Calculated properties

rev-vdW-DF2 gives Rh in place of one Cu atom 3.6 Å below the Cu(100) surface a Δz of Rh from the topmost clean-surface atoms (positive outward) of -3.55 Å, an off-centre displacement of the rhodium atom of 0.01 Å, a nearest-neighbor Rh–Cu distance of 2.57 Å, a net charge on rhodium (Bader partitioning) of -0.38 e and a maximal displacement magnitude among host atoms of 0.06 Å.
rev-vdW-DF2 predicts that Rh in place of one Ni atom in the top plane of the ferromagnetic Ni(100) surface has a Δz of Rh from the topmost clean-surface atoms (positive outward) of 0.14 Å, an off-centre displacement of the rhodium atom of 0.14 Å, a nearest-neighbor Rh–Ni distance of 2.50 Å, a net charge on rhodium (Bader partitioning) of -0.22 e, a change in the slab's magnetic moment of 0.4 Bohr magnetons and a maximal displacement magnitude among host atoms of 0.03 Å.